Calculated properties

r2SCAN+SOC run on In1 Rh2 Zn1 (Fm-3m), keeping the LiRh2In lattice (remark: doubtful) finished: average band velocity magnitude at E_F = 7.035 10⁵ m/s
r2SCAN+rVV10 run on Ni1 Pd1 Sn1 Ti1 (F-43m) finished: volume per atom = 15.2 Å³ per atom